Simulation summary

formula & symmetry & system & expt. & functional & result \\
\hline
beta-quartz GeO2 & P6222 & - & GeO2 (phase not stated): formation enthalpy -580 kJ/mol (298 K) & MACE-MPA-0+D3(BJ) (machine-learned potential) & formation energy from the elements -1.75 eV atom⁻¹ \\
monoclinic Ag2In2GeO6 & No. 12 & - & - & HSE06 hybrid DFT & smallest interatomic separation 1.862 angstrom \\
monoclinic HgPH3 & No. 11 & nanosheet, 2 layers & - & r2SCAN meta-GGA & IP 5.13 eV \\
AgGa2Se4 & I-4 & Zn substituting for Ga (site 2 of 2), 1 in 10 & - & r2SCAN meta-GGA & density of states within about 0.4 eV of the Fermi energy 0.641 states/eV per atom \\